Within SCAN0, MnCO3 (P2/c) (two-up, one-down spin sequence) is found to have a calculated energy gap of 6.07 eV.

NbMoPt6 (P4/mmm) was studied in GGA-PBEsol, where its D(E) averaged from about 0.2 eV below to about 0.2 eV above E$_{F}$ equals 0.935 states/eV per atom, its DOS spin polarization near E$_{F}$ equals 40.87 % and its maximum local spin moment equals 1.467 μ_B.

Within TPSSh, Li$_{2}$BaCrO$_{4}$ (#121) (↑↑↓↓ spin order) is found to have a maximum local spin moment of 1.772 μ_B.

Within SG4, K$_{2}$AuCuSe$_{2}$ (#12) (lattice fixed to that of Rb$_{2}$AuCuSe$_{2}$) is found to have a bulk modulus K of 10 GPa.